Calculated properties

Calculations on ordered Ga0.75Al0.25P0.25As0.75 (space group Pmm2) with evGW0@PBEsol yield a calculated direct gap E_g,dir of 1.919 eV. With HSEsol, we obtain for Au2Al2SeS3 (space group C2) a calculated direct gap E_g,dir of 2.546 eV. With LDA, we obtain for ZrIr2Au (space group P4/mmm) a cell volume per atom of 16 Å^3/atom. With WC, we obtain for FeNiAs (space group P-62m) (parallel spins) a calculated band-gap energy of 0.0 eV. With r²SCAN-L, we obtain for V2Si (space group I4/mmm) a formation energy from the elements of -0.4 eV atom⁻¹. Calculations on Mg3BeZn2S6 (space group Cm) with HSE06 yield a calculated band-gap energy of 4.3 eV. With WC, we obtain for CrPd (space group P4/mmm) a magnetization M of 0.0 μB per atom. With r²SCAN, we obtain for Co2TaAl (space group P4/mmm) (cell parameters taken from Ti2TaAl) a longitudinal wave speed c_L in a polycrystal of 3.625 km s⁻¹, a v_t (polycrystal) of 2.434 km s⁻¹ and an elastic Debye temperature θ_D of 308.3 K. With r²SCAN, we obtain for SrCd2Cl6 (space group C2/m) (remark: doubtful) a hole conductivity effective mass (directional harmonic mean) of 1.786 mₑ. With GGA-PBEsol, we obtain for Ni5PdIn9 (space group P31m) a single-crystal elastic constant C33 of 222.4 GPa, a single-crystal elastic constant C44 of 53.60 GPa, a ν_H of 0.302, a longitudinal wave speed c_L in a polycrystal of 4.463 km s⁻¹, a v_t (polycrystal) of 2.377 km s⁻¹ and an elastic Debye temperature θ_D of 303.2 K. With GGA-PBEsol, we obtain for Cs2CeI6 (space group P-3m1) a formation energy from the elements of -1.6 eV atom⁻¹. With PBEsol+D3(BJ), we obtain for ordered Mg0.25Cd0.25Hg0.5S (space group Pmm2) (remark: doubtful: it includes the strain energy of another functional's geometry) a formation energy from the elements of -0.6 eV atom⁻¹.